PET-MAD-S 1.6 (machine-learned potential) gives Rb2CaMgSb2 (space group P-4m2) an elastic constant C44 of 9.75 GPa, a Poisson's ratio (Hill average) of 0.240, a longitudinal speed of sound in a polycrystal of 3.280 km/s, a transverse speed of sound in a polycrystal of 1.918 km/s and an elastic Debye temperature of 189.8 K. DFT (PBEsol) gives magnesium lead chloride (Mg$_{2}$PbCl$_{6}$) (space group P$\bar{3}$1m) ((0001) plane strained biaxially by +1.5%) (remark: doubtful) a mean electron mass of 0.83 electron masses.